According to r2SCAN+rVV10, one N2 molecule in amorphous-phase GeSe2 (at one cell's bottleneck, in a ring of 10 Ge and 10 Se atoms, centred 2.47 Å from the nearest atom of the undisturbed glass, closest contact N to Se 2.96 Å) (remark: a learned potential made the glass; the top is approximate, as no saddle converged) has a length of the activated jump of 6.4 Å, a maximum displacement of any glass atom between the initial and final states of the hop of 0.3 Å, an ETS − E(shallower site) for that single hop at coarser settings of 0.58 eV and a migration energy Em for that individual jump from its deeper side, computed with coarser settings of 0.65 eV.